{"formula": "F-modified Mo(110) (7.2 F nm⁻² added to the bare surface)", "case": "recoil ejection of MoF from the surface, kick along the outward normal to the group MoF as a whole with ligands that it shared with its neighbours, which has 10 Mo-Mo, 1 Mo-F and 2 F-Mo bonds to the surface and whose Mo lies 1.40 Å below the highest atom, 0.84 nm² cell at 0 K", "xc": "r²SCAN molecular dynamics", "remark": "not checked against measurements", "est. post-escape outward K.E. of MoF (recoil energy 9.206 eV) [eV]": 0.07, "est. post-escape outward K.E. of MoF (recoil energy 9.712 eV) [eV]": 0.54, "est. post-escape outward K.E. of MoF (recoil energy 12.38 eV) [eV]": 3.23}